DFT results

When PtZnSn$_2$ (space group P$\bar{3}$m1, trigonal) is calculated with r2SCAN, the electronic DOS in a window of about ±0.2 eV centered on the Fermi energy is 0.388 states/eV per atom and the Fermi velocity averaged over the Fermi surface is 9.363 10⁵ m/s. When tetragonal WSi2 (space group I4/mmm) is calculated with LDA, the electronic DOS in a window of about ±0.2 eV centered on the Fermi energy is 0.087 states/eV per atom. When a sheet of HfTiS$_2$Se$_2$ (space group Cm, monoclinic) (2-layer stack) is calculated with PBE+D3(BJ) (remark: doubtful), the electronic DOS in a window of about ±0.2 eV centered on the Fermi energy is 0.090 states/eV per atom. When the (1 1 1) surface of L12 MnNi$_3$ (slab thickness = 6.2 Å) is calculated with RPBE, the electronic DOS in a window of about ±0.2 eV centered on the Fermi energy is 1.182 states/eV per atom, the near-E$_F$ spin polarization is -44.23 % and the largest local spin magnetic moment μ$_{spin}$ is 3.596 μB.